Cd1 F6 Hg1 Sr1 (P-62c, No. 190) was studied in HSE06, where its theoretical E_gap equals 4.42 eV.

Within r2SCAN+rVV10, CaMg2Sb2 (P-3m1) is found to have a calculated density of 3.92 g/cm³ and an E_coh of 3.17 eV/atom. In experiments on it, the density is 3.95 g/cm³ (Al2CaSi2 type, direct density measurement).

Be1 Ge1 Li2 O4 (I-4, No. 82) was studied in PBE0, where its E_f equals -2.26 eV/atom.

Within r2SCAN+U, Mn2 O6 Te1 (P-31m, No. 162) is found to have a max. atomic moment of 3.50 μ_B, a magnetization of 0.99 T, an unsigned degree of spin polarisation at EF of 100 % and an energetic preference for ferromagnetism over the lowest-lying alternative ordering of 12 meV per magnetic atom.